DFT results

* dissociation of adsorbed O2 into 2 adsorbed O atoms on Rh(111) at an O precoverage of 6.0 nm⁻², in-plane cell area 1.01 nm²: optB88-vdW//rev-vdW-DF2 (remark: not checked against measurements) ΔE of reaction with adsorbates at infinite separation -1.94 eV
* dissociation of adsorbed CHOH into adsorbed CH and OH on Ni/Si-terminated NiSi(010) (lattice parameters b < a < c): harmonic transition-state theory on RPBE//rev-vdW-DF2 log10(k1/s⁻¹), forward step, T = 200 °C 9.9, log10(k1/s⁻¹), forward step, T = 300 °C 10.4, log10(k1/s⁻¹), forward step, T = 400 °C 10.9, log10 of the reverse rate constant in s⁻¹ at 300 °C, per site at unit coverages -3.0
* β-Si3N4(0001) surface with 6.0 NH2/nm² and 6.0 NH/nm², reaction N-H* + SiH3(NSi2H6) → N-SiH2(NSi2H6)* + H2 (first ligand exchange), A = 1.50 nm² per surface cell: r2SCAN+rVV10 qB(reacting N, TS) -1.87 e, qB(reacting Si, TS) 3.01 e
* a free-standing (110) film of 8 cation layers cut from polar orthorhombic (Pca21) HfO2, polar axis c, with 3 HF taken up on each face per 36 Å² cell: r2SCAN+rVV10 (remark: not checked against measurements) cation interlayer distance d_1,2, counted from the surface and averaged over the two sides of the slab 1.613 Å, cation interlayer distance d_2,3, counted from the surface and averaged over the two sides of the slab 2.016 Å, cation interlayer distance d_3,4, counted from the surface and averaged over the two sides of the slab 1.602 Å, cation interlayer distance d_4,5, counted from the surface and averaged over the two sides of the slab 2.026 Å
* water attack on cluster-modeled SiGe (GeH(SiH3)(OH)-SiH3) with Ge-Si bond rupture in aqueous solution, 3 further explicit waters, in pure water, a second alternative to the lowest path found, direct path with no adduct: DLPNO-CCSD(T)/CBS//B3LYP-D4 plus ωB97M-V/SMD solvation (remark: this method missed its lab check; ωB97M-V's barriers for Ge and SiGe are far above those from measured etch rates) Gibbs energy of activation at 25 °C taken as the largest increase from the reactants or any preceding minimum 185.9 kJ/mol
* Al(CH3CH(CH2)CH3)2Cl* → Al(CH3CH(CH2)CH3)Cl* + CH3CH(CH2)CH3* on the Al/Rh-terminated RhAl(110) surface: r2SCAN+rVV10//rev-vdW-DF2 (remark: the same calculation in rev-vdW-DF2 missed its lab check) ETS relative to the gas-phase reactant -1.87 eV
* substitutional fluorine impurity (F_O) in low-density (5.24 g cm⁻³) amorphous InGaZnO4, O site, original bond lengths 1.91 Å (Ga), 1.95 Å (Zn), 2.17 Å (In): DFT (r2SCAN) (remark: a learned potential made the glass; not checked against measurements; one site in one model) Ec − ε(1-/1+) -0.29 eV
* Mo interstitial in a-Ta4N5, initial guess: largest voids, structure relaxed, mean across sites: RPBE on r2SCAN geometries (remark: the same calculation in r2SCAN missed its lab check; a learned potential made the glass; the glass settled further at some sites; single hops understate the barrier to diffusion) smallest single-jump activation barrier 1.35 eV, solution energy at the easiest hop's saddle against bulk Mo 2.57 eV
* CH3OH(a) → CH3O(a) + H(a) on Al3Sc(111)-Al/Sc: r2SCAN+rVV10//rev-vdW-DF2 (remark: the same calculation in rev-vdW-DF2 missed its lab check) barrier height from the adsorbed reactant to the transition state 0.69 eV, ETS relative to the gas-phase reactant -0.29 eV
* pristine TiN(100), reaction C6H9* + H2O → hexyne + OH* at a full inhibitor layer of 3-hexyne (bound by hexyne → C6H9* + ½ H2; 2.8 per nm²), A = 1.78 nm² per cell: r2SCAN+rVV10 (remark: this method missed its lab check on layers' densities and losses) surface reaction barrier starting from the adsorbed state 0.60 eV, ETS relative to the separated reactants -0.57 eV, adsorbed-product state energy with respect to the isolated reactants -1.45 eV, reaction energy from the separated reactants to the separated products -0.21 eV, desorption energy E_des of the gas-phase product 1.24 eV
* amorphous oxide of Ga and Zn in the atomic ratio 5:1, Ga atom (neighbours O at 1.84, 1.88 and 1.89 Å; H at 1.86 Å; nearest metal Ga at 2.67 Å; 1.53 Å from the defect) at an O vacancy holding one H (charge 0; as H on metal; the missing O was bonded to 3 Ga; nearest metals Ga at 1.5 Å, Ga at 1.8 Å, Ga at 2.1 Å, Ga at 3.2 Å and Ga at 3.7 Å): DFT (r2SCAN) (remark: a learned potential made the glass; this form is never the stable one in HSE06) integrated s spin density within the atom's PAW sphere 0.034 electrons, atomic p spin population (PAW sphere) 0.045 electrons, d-projected spin population within the atomic PAW sphere 0.019 electrons
* Ca-doped ZnO (P63mc, 2.78% of Zn sites substituted, 1.2×10²¹ cm⁻³), non-SOC calculation, ordered array of neutral impurities, host at its undoped r2SCAN lattice constants: LAK on r2SCAN geometries (remark: not checked against measurements) host-band free-carrier density normalised to the dopant density 0.00
* the gas-phase reaction WO2Br → WOBr + O: PBE0-D3(BJ) (remark: not checked against measurements) molar reaction enthalpy at 298 K 662.4 kJ/mol, ΔS_reaction (T = 298 K, P = 1 bar) 142 J/(mol K)
* free-standing (-111) slab of monoclinic (P21/c) Hf0.5Zr0.5O2 with 8 cation layers, alternating Hf/Zr layers, coverage of 4 H2O per 44 Å² surface cell on each side: r2SCAN+rVV10 (remark: not checked against measurements; some molecules are loosely bound and turn easily; sensitive to the arrangement of H) mean cation q_Bader (cation layer 1 from the higher-E_vac face) 2.67 e, mean cation q_Bader (cation layer 2 from the higher-E_vac face) 2.67 e, mean cation q_Bader (cation layer 3 from the higher-E_vac face) 2.67 e, mean cation q_Bader (cation layer 4 from the higher-E_vac face) 2.67 e, mean cation q_Bader (cation layer 5 from the higher-E_vac face) 2.66 e, mean cation q_Bader (cation layer 6 from the higher-E_vac face) 2.67 e
* hexagonal lanthanum sesquioxide, N(O)-Vac(La), global-minimum configuration found for each charge state: hybrid DFT (HSE06) (remark: not checked against measurements) V_rel (q = +1, EF = VBM) 4.6 Å^3, Ω_rel for q = +1 with EF at the conduction-band minimum 5.5 Å^3
* a-SiO2 (4.1 OH/nm²), etch step (*O)SiF3 + SF4(g) → *OSF3 + SiF4(g) (SF4 breaking the last Si-O back bond; once the site has reacted with 2 HF), at the Si atom initially coordinated to three F at 1.56, 1.57 and 1.57 Å and one O at 1.60 Å, breaking the 1.60 Å bond, 1.45 nm² supercell: transition-state theory on rev-vdW-DF2//r2SCAN+rVV10 (remark: r2SCAN+rVV10 missed its lab check on barriers; one patch of a glass that a learned potential made; one site of one small amorphous model; the products lie above the transition state; the surface is metastable, as it has a lower form) log10(r/s⁻¹) for barrier crossing per vacant site from the gas at 1 Torr and 25 °C -3.3, log10(r/s⁻¹) for barrier crossing per vacant site from the gas at 1 Torr and 250 °C -1.8, log10(r/s⁻¹) for barrier crossing per vacant site from the gas at 1 Torr and 600 °C -0.8, base-10 logarithm of the first-order rate constant in s⁻¹ for reaction of the adsorbed reactant at 25 °C 1.6, base-10 logarithm of the first-order rate constant in s⁻¹ for reaction of the adsorbed reactant at 250 °C 5.7, base-10 logarithm of the first-order rate constant in s⁻¹ for reaction of the adsorbed reactant at 600 °C 7.8
* gas-phase reaction Al(CH2CHCH2)(C2H5)2 → Al(C2H5)2 + CH2CHCH2: a collision-limit estimate on ωB97M(2)//PBE0-D3(BJ) with Lindemann falloff (remark: not checked against measurements) log₁₀ kub (s⁻¹), upper bound at T = 300 °C and p(N2) = 100 Pa -7.5
* amorphous In-Ga-Zn oxide (In:Ga:Zn = 5:1:6), Ga atom (neighbours O at 1.83, 1.83, 1.85 and 1.91 Å; nearest metal Zn at 3.12 Å), defect-free, quenched sample 1: DFT (r2SCAN) (remark: not checked against measurements; a learned potential made the glass) initial-state Ga 1s binding energy relative to the average for gallium in the defect-free film -0.17 eV
* intermediate in the gas-phase exchange of ligands between TaCl5 and Al(C2H5)3 to give Ta(C2H5)Cl4 and Al(C2H5)2Cl, on the singlet surface, new bonds made with the old ones still present: ωB97X-D3(BJ) tantalum–chlorine distance for the bond that the reaction cleaves 2.52 Å, Mayer bond order of the reaction's scissile Ta–Cl bond 0.61, aluminum–carbon distance for the bond that the reaction cleaves 2.14 Å, Mayer bond order of the reaction's scissile Al–C bond 0.49, Ta–C distance (bond formed in the reaction) 2.38 Å, bond order (Mayer) of the Ta–C bond formed on going from reactants to products 0.63
* diamond cubic Si (Fd-3m), Sb on Si's site next to interstitial C, charge -1, atom: Sb with 5 Si at 2.56 to 2.88 Å, part of the defect: r2SCAN ΔSCF (remark: such values missed their lab check, which had only other elements; one k-point can split like atoms by about 0.3 eV) Sb 3d core-level shift with respect to Sb_Si in the +1 charge state -0.96 eV, Sb 3d initial-state CLS vs. Sb_Si (q = +1) -0.85 eV, final-state contribution to the Sb 3d core-level shift relative to Sb on the Si site in charge state +1 -0.11 eV
* bare m-ZrO2(-111) with adsorbed BCl3, coverage 0.75 × 10¹⁴ cm⁻², molecular state: RPBE-D3//r2SCAN+rVV10 (remark: not checked against measurements) adsorption energy E_ads (negative = exothermic) -2.24 eV
* Si(001)-(2×1)-Cl surface, neutral S atom on Si's site, A = 2.36 nm² per surface cell: r2SCAN+rVV10 (remark: includes a rearrangement of the surface) ⟨d(S–host)⟩ for the bonds of S in the top atomic layer 2.33 Å, mean length of the S atom's bonds to the host (in the third atomic layer (under a dimer row)) 2.29 Å
* Sr/1H-MoS2 free-standing monolayer with two adjacent top-face S monovacancies (one Sr atom), saddle-point geometry for through-sheet diffusion: r2SCAN+rVV10 energy required to deform the sheet 7.13 eV
* the gas-phase ion-pair formation e⁻ + GeH3Me → GeH2Me⁺ + H⁻ + e⁻: ωB97M-V//ωB97X-D3(BJ) (remark: not checked against measurements) thermochemical onset at 0 K 10.04 eV